Within DFT (r2SCAN), SbO(PO4) (P212121, #19) is found to have a net magnetic moment μ of 0.00 Bohr magnetons per atom. α-Y2Si2O7 (P-1, #2) was studied in DFT (r2SCAN), where its net magnetic moment μ equals 0.00 Bohr magnetons per atom. Within DFT-PBEsol, Ti2MoGe2 (P4/mbm, #127) is found to have a net magnetic moment μ of 0.00 Bohr magnetons per atom. Within HSE06+D3, (CS2)(S12) (R-3m, #166) is found to have a net magnetic moment μ of 0.00 Bohr magnetons per atom. Ba3PbCl4F4 (P4mm, #99) was studied in rev-vdW-DF2, where its net magnetic moment μ equals 0.00 Bohr magnetons per atom. TiNi6Ga (P4/mmm, #123) was studied in DFT (r2SCAN) (remark: the magnetic order is undecided), where its net magnetic moment μ equals 0.07 Bohr magnetons per atom. V6O11 (P-1) was studied in r²SCAN+U, where its net magnetic moment μ equals 0.47 Bohr magnetons per atom. Within r²SCANh, BaBiO2(NO3) (Cm, #8) is found to have a net magnetic moment μ of 0.00 Bohr magnetons per atom. Within r²SCAN+rVV10, CaHgSn (P63mc, #186) is found to have a net magnetic moment μ of 0.00 Bohr magnetons per atom. Within DFT (r2SCAN), NaZnAl (Pnma, #62) is found to have a net magnetic moment μ of 0.00 Bohr magnetons per atom. Within vdW-DF3-opt2, CaBi2Te4 (R-3m, #166) is found to have a net magnetic moment μ of 0.00 Bohr magnetons per atom. Zn4BeS5 (I-4m2, #119) was studied in DFT (r2SCAN), where its net magnetic moment μ equals 0.00 Bohr magnetons per atom.